Simulation summary

rev-vdW-DF2 run on HCOO on PF₃-precovered Ir(111) (2.9 PF₃/nm²), 1.03 nm² cell finished: net QTAIM charge on the adsorbate = -0.48 e, ΔΦ_ads = -0.30 eV, wavenumber of the stiffest harmonic adsorbate mode = 2971 cm^-1
rev-vdW-DF2 run on NH₂NH adsorbed at Ru(101̄5) with 1.2 nm⁻² of pre-adsorbed chd, 1.69 nm² cell, chd: 1,3-cyclohexadiene finished: net QTAIM charge on the adsorbate = -0.30 e, ΔΦ_ads = -0.41 eV, wavenumber of the stiffest harmonic adsorbate mode = 3358 cm^-1
rev-vdW-DF2 run on AlH3(N(CH3)3) adsorbed on Al-terminated RuAl(100) precovered with 2.5 (EtCp) per nm², 1.61 nm² cell (remark: the layer rearranges into a higher form than its reference, and a lower one may exist; the search may have missed a lower arrangement of the layer) finished: net QTAIM charge on the adsorbate = -0.47 e, ΔΦ_ads = -0.43 eV, wavenumber of the stiffest harmonic adsorbate mode = 3069 cm^-1